| formula | system | functional | remark | Mo 3d5/2 core-level binding energy (CLBE, Fermi-level reference, aligned to one measured peak) [eV] | Mo 3d5/2 core-level shift with respect to the substrate line [eV] | initial-state term of ΔE_B(Mo 3d5/2) relative to the substrate line [eV] | final-state component of the Mo 3d5/2 CLS (referenced to the substrate line) [eV] |
|---|---|---|---|---|---|---|---|
| Mo(110)-(2×1) with 0.5 ML of O in threefold hollow sites | surface Mo atom (bonded to O and 10 Mo, and to N of the adsorbate; 0.9 Å below the adsorbate-free surface's top heavy atom; one of 2 alike) beside reacted ZrCp(NMe2)3 (split into C9H17N2Zr (on Mo and O) and C2H6N (on Mo)), coverage 0.89 per nm² | r²SCAN ΔSCF on r²SCAN+rVV10 geometries | its lab check passed, but had no case like this; other products may be lower | 228.06 | 0.16 | 0.34 | -0.18 |